Formula & Symmetry & Functional & Remark & Incompressibility [GPa] \\
\hline
NiAuSn8Sb10 & Cmmm & DFT (PBEsol) & - & 62 \\
ordered Hf$_5$Mo$_{0.5}$W$_{0.5}$Cu$_2$ & Cmmm, no. 65 & MACE-MPA-0 (machine-learned potential) & doubtful: it relaxed to a cell whose proportions differ from the given one's by over 8% & 96 \\
CuK$_2$Sb & Cmcm, no. 63 & HSE06 hybrid DFT & - & 18 \\
CaSr$_2$Ba$_3$O$_6$ & C2, no. 5 & rigid-ion Morse (force field) & - & 68 \\
Sn$_2$Zr$_4$Hf$_2$Ge & Amm2, no. 38 & SevenNet-0 (machine-learned potential) & - & 104 \\
ordered Cs$_{0.5}$Rb$_{0.5}$NbN$_2$ & F$\bar{4}$3m, no. 216 & r2SCAN meta-GGA & - & 103 \\
Ta$_2$MgSe$_4$ & Pnnm, no. 58 & PET-MAD-S 1.6+D3(BJ) (machine-learned potential) & - & 80 \\
Fe$_3$MnB$_4$ & Pc, no. 7 & MACE-MPA-0 (machine-learned potential) & - & 222 \\
Ga$_4$Cu$_{16}$ScGd$_3$ & P$\bar{4}$3m, no. 215 & PET-OMat-S (machine-learned potential) & - & 103 \\
ordered Rb$_{0.5}$K$_{0.5}$MnCl$_3$ & Cmmm, no. 65 & DFT (PBEsol) & - & 37 \\
Ba3Sr3Ge2O2 & R-3m & r2SCAN meta-GGA & - & 46 \\
Al$_9$Rh$_5$Cu & R3, no. 146 & PET-OMat-S (machine-learned potential) & - & 133 \\